Calculated properties

- Sc2Pt2Al (C2/c): DFT (r2SCAN) magnitude of e²qQ/h at the Al site 8.01 MHz, highest nuclear quadrupole resonance frequency of aluminum 2.35 MHz
- MnTiF$_{6}$·6H$_{2}$O (R$\bar{3}$): r2SCAN+U+rVV10 magnitude of e²qQ/h at the Ti site 1.90 MHz, highest nuclear quadrupole resonance frequency of titanium 0.407 MHz, electric field gradient (EFG) V$_{zz}$ at oxygen nuclei -14.5 ×10²¹ V/m², asymmetry parameter η of the O EFG tensor 0.72, magnitude of e²qQ/h at the O site 9.00 MHz, highest nuclear quadrupole resonance frequency of oxygen 2.50 MHz